Calculated properties

At the HSE level, Ga on Hf's site next to interstitial H in HfZrO4 in Pc (polar orthorhombic phase, Hf and Zr in alternate (001) planes, charge -1, spin 1/2, about C1 symmetry, nucleus: O with 1 Hf at 1.98 Å and 1 Zr at 2.04 Å, 2.47 Å from the atom with the most spin) (remark: this charge is never the stable one) shows an isotropic ¹⁷O hyperfine coupling a of -44.5 MHz, an axial ¹⁷O hyperfine coupling b (A∥ = a + 2b) of -5.41 MHz, a quadrupole coupling eQVzz/h of ¹⁷O of 1.29 MHz, a field-gradient asymmetry η of 0.84, a net spin on the atom (in its Voronoi cell) of 0.043 electrons and a net s spin on the atom (in its PAW sphere) of 0.005 electrons.

According to rev-vdW-DF2, Ti(CH3)2Cp2 adsorbed on Si/Ti-terminated C54-TiSi2(131) (axes a < b < c) has a zero-point energy change on adsorption of 0 eV, a net Bader charge on the adsorbate of -0.14 e, a work function change on adsorption (one adsorbate per 1.84 nm²) of -0.89 eV and a highest harmonic wavenumber of the adsorbate of 3156 cm-1.

According to transition-state theory on rev-vdW-DF2//r²SCAN+rVV10, the etch step (*Ge)3GeCl + H2O(g) → (*Ge)2GeCl(OH) + *GeH (H2O breaking the Ge-Ge back bond) on Ge(111):H with one H per top Ge (1.25 nm² cell) (remark: r2SCAN+rVV10 missed its lab check on barriers) has a log10 of the rate of crossing the barrier in s⁻¹ (from the gas at 1 Torr, per free site, 25 °C) of -29.3, a log10 of the rate of crossing the barrier in s⁻¹ (from the gas at 1 Torr, per free site, 250 °C) of -15.8, a log10 of the rate of crossing the barrier in s⁻¹ (from the gas at 1 Torr, per free site, 600 °C) of -8.5, a log10 of the rate constant of crossing the barrier in s⁻¹ (from the adsorbed state, 25 °C) of -23.2 and a log10 of the rate constant of crossing the barrier in s⁻¹ (from the adsorbed state, 250 °C) of -8.7.

According to RPBE//r²SCAN+rVV10, the etch step I2(g) → I (held as an anion, near the surface but with no covalent bond to it) + I (on a further Si), with the surface's Si-Si parted, and Si-H formed (the first reaction of I2 near the Si-Si back bond of (*Si)SiI3; once the site has reacted with 2 HI) on (2×1)-reconstructed Si(100) surface with each dimer atom capped by a single H (1.18 nm² cell) (remark: r2SCAN+rVV10 missed its lab check on barriers; another bond may react more easily; the saddle covers only part of the step) has an activation barrier (from the adsorbed state) of 1.06 eV, a transition-state energy (relative to the separated reactants) of 1.12 eV, a reverse barrier of -0.16 eV and an overall barrier (largest rise from any state to a later one) of 1.29 eV.

At the r²SCAN level, vanadium in an interstitial position in argutite (GeO₂) (in the lowest form on its migration path) (remark: the supercell may bias an open shell's anisotropy; not checked against measurements) shows a lowest principal value of the elastic dipole (positive if it expands the crystal) (charge +2, Fermi level at the valence band top) of 15.2 eV, a middle principal value of the elastic dipole (positive if it expands the crystal) (charge +2, Fermi level at the valence band top) of 21.7 eV and a highest principal value of the elastic dipole (positive if it expands the crystal) (charge +2, Fermi level at the valence band top) of 39.8 eV.

According to vdW-DF2, aniline on the bare TaC(100) surface (coverage 0.78 per nm², intact) (remark: the same calculation in r2SCAN+rVV10 missed its lab check) has an adsorption energy (negative if bound) of -1.09 eV.

According to LAK ΔSCF on r²SCAN geometries, a Ga atom (neighbours O at 1.83, 1.85, 1.86, 1.93 and 2.31 Å; nearest metal Ga at 2.94 Å; 1.93 Å from the defect) at an O vacancy (charge +2; the missing O was bonded to 3 Ga; nearest metals Ga at 1.9 Å, Ga at 2.2 Å, Ga at 2.9 Å, Ga at 3.0 Å and Ga at 3.2 Å) in amorphous Ga2O3 (remark: not checked against measurements; a learned potential made the glass; includes a lasting rearrangement of the glass; without the cell's charged background, about 0.2 eV higher per unit of positive charge) has a core-level Ga 2p binding-energy shift (relative to its element's mean in the defect-free film) of 0.50 eV.

At the GGA-PBEsol level, (Bi, Sc) co-substituted perovskite BaTiO₃ (2 Bi on Ba sites and 2 Sc on Ti sites per 8 formula units) (one quasi-random cell, stress-free, space group Cm, pseudocubic axes a ≤ b ≤ c, single domain at 0 K and fixed strain) (remark: the same calculation in r2SCAN+rVV10 missed its lab check; the cell is polar, so this may be a frozen ferroelectric's response) shows a lowest principal static permittivity of 21.6, a middle principal static permittivity of 50.9 and a highest principal static permittivity of 94.2.

At the r²SCAN+rVV10 level, tetragonal (P42/nmc) ZrO2 with Ba on 6.25% of the cation sites and compensating vacancies on 3.12% of the O sites (clamped to the polar phase's (111) plane at -2% biaxial strain, in its own lowest orientation, one quasi-random Zr30Ba2O62 cell) (remark: this method missed its lab check; the tetragonal cell is distorted, and is tetragonal only on average) shows an energy relative to the polar Pca21 film of -21.0 meV per formula unit.

According to r²SCAN with HSE06 band edges, a Ca-on-Zn substitution in ordered Mg₀.₁₂₅Zn₀.₈₇₅Se in #216 (an ordered alloy, on the 4b site with 4 Se neighbours at a mean 2.47 Å, with the pure elements as reservoirs) (remark: not checked against measurements) has a formation energy with Fermi level in mid gap of -1.77 eV and a most stable charge with Fermi level in mid gap of 0.00 e.

According to LAK on r²SCAN geometries, R3m InGaZnO₄ with Zr substituted for 4% of the Zn atoms (4.9×10²⁰ cm⁻³) (crystal with Ga and Zn in separate layers, periodic array of neutral dopants, at the undoped r2SCAN lattice, no spin-orbit coupling) (remark: the same calculation in HSE06 missed its lab check) has an optical effective mass along c (undoped host with as many electrons in rigid bands) of 0.426 m_e and an optical effective mass perpendicular to c (undoped host with as many electrons in rigid bands) of 0.412 m_e.

At the ωB97M-V/SMD//B3LYP-D4 level, rupture of the silicon–carbon bond of the low-k organosilicate model compound Si(OH)₃-CH₃ by the HF₂⁻ anion in an aqueous medium (6 further explicit waters, etchant at 1 mol/L, associative path) (remark: this method missed its lab check) shows a gas-phase electronic part of the Gibbs energy barrier at 25 °C of 66.1 kJ/mol, a continuum solvation part of the Gibbs energy barrier at 25 °C of 25.1 kJ/mol, a zero-point part of the Gibbs energy barrier at 25 °C of 4.3 kJ/mol, a thermal enthalpy part of the Gibbs energy barrier at 25 °C of -0.1 kJ/mol and an entropic (-TΔS) part of the Gibbs energy barrier at 25 °C of 53.7 kJ/mol.

At the binary-encounter-Bethe (BEB) theory on Hartree-Fock orbitals with an ωB97M-V threshold level, gaseous AsN (name: arsenic mononitride) (remark: this method missed its lab check) shows a peak total electron-impact ionization cross section of 5.50 Å².

According to TASK on r²SCAN geometries, bulk CdTe (F-43m) in which 3.12% of the tellurium sites are occupied by chlorine (impurity density 4.5×10²⁰ cm⁻³) (periodic array of neutral dopants, at the undoped r2SCAN+rVV10 lattice, no spin-orbit coupling) (remark: the same calculation in HSE06 missed its lab check) has a rise of the absorption edge (undoped host with as many electrons in rigid bands) of 0.989 eV, an optical effective mass (undoped host with as many electrons in rigid bands) of 0.396 m_e and a unscreened plasma energy (undoped host with as many electrons in rigid bands) of 1.25 eV.

At the r²SCAN on r²SCAN+rVV10 geometries level, an N atom (bonded to 2 H and N, and to Hf of the surface) of intact adsorbed N2H4 on hydroxylated monoclinic HfO₂(001) surface (7.6 bridging OH/nm²) (coverage 0.95 per nm²) shows a Bader charge of N (ground state) of -0.84 e, a Bader charge of N (with the core hole, counting its charge) of -0.95 e and an adsorbate's gain of Bader electrons with the core hole (which overstates the charge transfer) of 0.22.

According to G0W0@ωB97X-D3(BJ)//ωB97X-D3(BJ), gaseous Rh(acac)(chd) (name: (acetylacetonato)(1,3-cyclohexadiene)rhodium) (remark: not checked against measurements) has a binding energy of occupied level 13 (counted from the highest, with levels of like energy grouped) of 13.4 eV, a binding energy of occupied level 14 (counted from the highest, with levels of like energy grouped) of 13.6 eV, a binding energy of occupied level 15 (counted from the highest, with levels of like energy grouped) of 13.9 eV, a binding energy of occupied level 16 (counted from the highest, with levels of like energy grouped) of 14.0 eV, a binding energy of occupied level 17 (counted from the highest, with levels of like energy grouped) of 14.1 eV and a binding energy of occupied level 18 (counted from the highest, with levels of like energy grouped) of 14.3 eV.

At the harmonic transition-state theory on r²SCAN+rVV10//rev-vdW-DF2 level, AlI₄* → AlI₃* + I*, Al/Cu-terminated η2-CuAl(001), axes b < c < a (remark: the same calculation in rev-vdW-DF2 missed its lab check on barriers) shows a log10 of the forward rate constant in s⁻¹ (200 °C) of 11.8, a log10 of the forward rate constant in s⁻¹ (300 °C) of 11.9, a log10 of the forward rate constant in s⁻¹ (400 °C) of 11.9 and a log10 of the backward rate constant in s⁻¹ (300 °C, per site at unit coverages) of 10.8.

At the HSE06 ΔSCF on r²SCAN+rVV10 geometries level, a surface O atom (bonded to Ga, and to Ti of the adsorbate; 0.4 Å below the adsorbate-free surface's top heavy atom) beside the adsorbed product of the step O-TiCl3* + H2O → O-TiCl2(OH)* + HCl (earlier: TiCl4 binds at O-H and loses Cl as HCl) on amorphous InGaZnO₄ with a surface OH density of 6.9 nm⁻² (coverage 0.86 per nm²) (remark: its lab check passed, but had no case like this; one small patch, and a learned potential made the glass; the surface is metastable, as it has a lower form; the product may have lower forms) shows a core-level O 1s binding energy (from the vacuum level of the adsorbate-free surface, calibrated to one measured line) of 535.79 eV and a core-level O 1s binding-energy shift (relative to the substrate's own line) of 1.25 eV.

At the HISS level, defect complex of N_O and H near the interface of amorphous HfO₂ on amorphous In₃GaZn₂O₈ (2.6 Å into the amorphous In3GaZn2O8 from interface 1) (remark: one site in one model; not checked against measurements) shows a binding energy (positive if bound) relative to a free H atom (charge 0 before and after) of 4.58 eV and a binding energy (positive if bound) relative to a free H atom (Fermi level at the CBM of amorphous In3GaZn2O8) of 3.23 eV.

According to RPBE on r²SCAN geometries, Geᵢ migration in Ta₄N₅ in #87 (remark: not checked against measurements; a lower path may be missing) has a migration barrier (along [001]) of 3.25 eV, a upper bound on the migration barrier (in all three dimensions) of 4.23 eV and a solution energy at the highest saddle (against bulk Ge) of 8.21 eV.

At the G0W0@ωB97X-D3(BJ)//ωB97X-D3(BJ) level, gaseous BiCl (name: bismuth monochloride) (remark: not checked against measurements) shows a binding energy of occupied level 1 (counted from the highest, with levels of like energy grouped) of 8.5 eV, a binding energy of occupied level 2 (counted from the highest, with levels of like energy grouped) of 11.4 eV, a binding energy of occupied level 3 (counted from the highest, with levels of like energy grouped) of 11.8 eV, a binding energy of occupied level 4 (counted from the highest, with levels of like energy grouped) of 12.2 eV, a binding energy of occupied level 5 (counted from the highest, with levels of like energy grouped) of 17.5 eV and a binding energy of occupied level 6 (counted from the highest, with levels of like energy grouped) of 19.2 eV.

According to rev-vdW-DF2, the band of the O-H stretch of weakly hydrogen-bonded OH bonded to Si (one mode per cell) at the reacting site after the step O-SiMe3* + GaMe3 → O-GaMe2* + SiMe4 (earlier: SiMe3(NMe2) binds at O-H and loses NMe2 as HNMe2) on α-cristobalite SiO2(101) with 4.9 single silanols per nm² (1.6 nm² cell) (remark: the product may have lower forms) has a mean length of the stretching bonds of 0.986 Å.

At the ωB97M-V/SMD//B3LYP-D4 level, aqueous Si-Si bond cleavage of SiH₂-Si by HF₂⁻ plus NH₄⁺, ten-atom silicon cage capped with H, edge site, as on the (100) face (cluster model) (3 further explicit waters, etchant at 1 mol/L, its parts already together, associative path) (remark: this method missed its lab check) shows an electronic energy of the reactant complex relative to the separated reactants of -24.9 kJ/mol, an electronic energy of the first transition state relative to the separated reactants (Si-F forms and 2 H transfers) of 18.3 kJ/mol, an electronic energy of the first intermediate relative to the separated reactants (adduct) of 2.2 kJ/mol, an electronic energy of the second intermediate relative to the separated reactants (with the bond broken and a new group on the center) of 37.0 kJ/mol, an electronic energy of the third transition state relative to the separated reactants (H transfer) of 53.7 kJ/mol and an electronic energy of the product complex relative to the separated reactants of -104.8 kJ/mol.

According to rev-vdW-DF2, HCO adsorbed on Ru(10-15) precovered with 2.2 tmm per nm² (1.35 nm² cell, tmm: trimethylenemethane) (remark: the layer has a lower arrangement that the search missed; the search may have missed a lower arrangement of the layer) has a shortest bond from adsorbate C to surface Ru of 2.07 Å, a shortest bond from adsorbate O to surface Ru of 2.10 Å, a C-H bond length within the adsorbate of 1.11 Å and a C-O bond length within the adsorbate of 1.39 Å.